{"compound": "a free-standing (001) film of 5 cation layers cut from antipolar orthorhombic (Pbca) HfO2", "system": "indexed on a 10.0 × 5.2 × 5.0 Å cell, bare", "method": "r²SCAN on r²SCAN+rVV10 geometries", "remark": "not checked against measurements; it may have no barrier to the lower form; only metastable", "surface energy γ (mean of both faces) [J/m^2]": 1.9, "energy difference E − Em (m: bulk monoclinic P21/c phase) [meV per cation]": 670.5, "absolute vacuum-level difference between the two surfaces [eV]": 0.00}
{"compound": "freestanding ZrO₂ membrane with (010) faces and 8 cation layers, derived from the centrosymmetric Pbcn polymorph", "system": "indices defined for lattice constants 5.0, 5.6, 5.2 Å, nothing adsorbed", "method": "HSE06 on r²SCAN+rVV10 geometries", "remark": "not checked against measurements; the Pbcn crystal isn't quite a minimum; it may have no barrier to the lower form; only metastable", "surface energy γ (mean of both faces) [J/m^2]": 2.4, "energy difference E − Em (m: bulk monoclinic P21/c phase) [meV per cation]": 605.3}
{"compound": "hexagonal Co (cobalt metal)", "space_group": "P6₃/mmc", "system": "(303̄1) face, unreconstructed stepped surface, (101̄0) terraces with closely spaced top two planes, PBEsol minimum-energy edge termination with 8-fold coordinated Co as its least coordinated atom", "method": "r²SCAN+rVV10 on rescaled PBEsol geometries", "remark": "not checked against measurements", "surface energy γ [J/m^2]": 2.8, "experiment": "Co (Fm-3m): mean surface energy 1.95 J/m² (solid at melting point)"}
{"compound": "freestanding (210)-oriented antipolar Pbca Hf₀.₅Zr₀.₅O₂ thin film with a thickness of 8 cation layers", "system": "indexed with a = 10.0 Å, b = 5.2 Å, c = 5.1 Å, alternating Hf/Zr layers, coverage of 3 H₂O per 73 Å² surface cell on each side", "method": "PBEsol on r²SCAN+rVV10 geometries", "remark": "the same calculation in r2SCAN+rVV10 missed its lab check", "surface energy γ (mean of both faces, relative to the crystal and free H2O at 0 K) [J/m^2]": 0.5, "adsorption energy per H₂O relative to the bare film (negative if favorable) [eV]": -1.720}
{"compound": "Rh", "space_group": "Fm-3m", "system": "(11 9 -1) surface, unreconstructed, vicinal to (110)", "method": "r²SCAN+rVV10 on rescaled PBEsol geometries", "remark": "not checked against measurements; run without spin, though a magnetic state lies lower", "surface energy γ [J/m^2]": 3.1}
{"compound": "cubic W (wolfram)", "space_group": "Im3̄m", "system": "(100) face, non-reconstructed", "method": "PBEsol", "remark": "not checked against measurements", "surface energy γ [J/m^2]": 4.4, "experiment": "W (Im-3m): mean surface energy 2.9 J/m² (crystal-vapor)"}
{"compound": "hexagonal Ti (titanium)", "space_group": "P6₃/mmc", "system": "(112̄9) face, stepped surface with (0001) terraces, unreconstructed", "method": "LDA on rescaled PBEsol geometries", "remark": "not checked against measurements", "surface energy γ [J/m^2]": 2.4, "experiment": "Ti (phase not stated): mean surface energy 1.7 J/m² (high temperature, printed temperature unit doubtful)"}